Simulation summary

double perovskite Ba2CoMoO6 by r2SCAN meta-GGA => ΔE$_f$ -2.51 eV/atom
CaNiAs2 (space group Cmcm) by r2SCAN meta-GGA => compression modulus 85 GPa
PrInS2 (space group R-3m) by derived from a search for surface states (r2SCAN+rVV10) (remark: 4f levels left out) => surface-to-bulk band gap ratio (semilocal DFT) 100 %
ZrTiC2 (space group R-3m) by r2SCAN meta-GGA => compression modulus 242 GPa
KMgP (space group P4/nmm) by HSE06+D3 => net magnetization 0.00 μB/atom
YZr$_4$N$_6$ (space group Cmcm, #63) by r2SCAN meta-GGA => net magnetization 0.00 μB/atom
Ir$_7$Sn$_4$B$_3$ (space group P6$_3$/m, #176) by r2SCAN meta-GGA => modulus of rigidity 85 GPa, elastic modulus 225 GPa
WGeAs (space group C2/m, #12) by DFT-LDA => compression modulus 174 GPa
Nd$_3$B$_2$N$_4$ (space group Immm, #71) by DFT (PBEsol) => ΔE$_f$ -1.39 eV/atom
Pt$_2$Cu$_2$Be (space group I4/mmm, #139), (001) face by r2SCAN meta-GGA => adsorption energy E$_{ads}$ of H at the r2SCAN level -0.133 eV
YScS2 (space group R-3m) by r2SCAN meta-GGA => ΔE$_f$ -2.17 eV/atom
CuHgInTe$_3$ (space group Cm, #8) by HSE06 hybrid DFT => calculated smallest direct gap 0.55 eV
Al$_2$SnTe (space group I$\bar{4}$2d, #122), (110) face by r2SCAN+rVV10 => E$_{vac}$ − E$_{VBM}$ 4.85 eV
Mg$_4$Ag$_3$Sn (space group R$\bar{3}$m, #166) by r2SCAN meta-GGA => mean atomic volume 19.3 Å3/atom
Hf$_4$ZrNbSi$_4$ (space group P4/m, #83) by r2SCAN meta-GGA => ΔE$_f$ -0.85 eV/atom
SrUO$_4$ (strontium uranate) (space group Pbcm, #57) by HSE06 hybrid DFT => calculated E$_g$ 4.04 eV
Ga7AlBi8 (space group F-43m) by DFT (PBEsol) => ΔE$_f$ 0.06 eV/atom
ordered ZnSe$_{0.25}$S$_{0.75}$ (space group P$\bar{4}$3m, #215) by the study of doping limits (r2SCAN, against HSE06's band edges) => depth of the n-type pinning level below the bottom of the conduction band 0.027 eV, p-type Fermi level limit above E$_v$ -0.30 eV
Zr2InC MAX phase (space group P63/mmc), (0001) surface by the study of adsorption in HSE06+D4 (starting from r2SCAN's structures) => energy of adsorption of hydrogen from D4-corrected HSE06 -1.69 eV
VNi$_6$Ge (space group P4/mmm, #123) by r2SCAN meta-GGA => elongation of the Wulff shape 1, degree of flatness of the equilibrium particle shape 1.11, weighted surface energy γ̄ (Wulff shape) 2.105 J/m^2, ΔE$_f$ (5 nm particle) -0.035 eV/atom, sphericity Ψ of the equilibrium particle shape 0.92
Y$_3$InO$_6$ (space group P1, #1) by r2SCAN meta-GGA => compression modulus 152 GPa
ordered Cd$_{0.5}$Zn$_{0.5}$Te (space group I$\bar{4}$2d, #122) by HSE06 hybrid DFT => calculated E$_g$ 1.78 eV
Ba$_2$PtAu (space group Amm2, #38) by r2SCAN meta-GGA => mean atomic volume 31.5 Å3/atom
ZrTiInN (space group P$\bar{3}$m1, #164), (01$\bar{1}$1) face by r2SCAN meta-GGA => workfunction 3.89 eV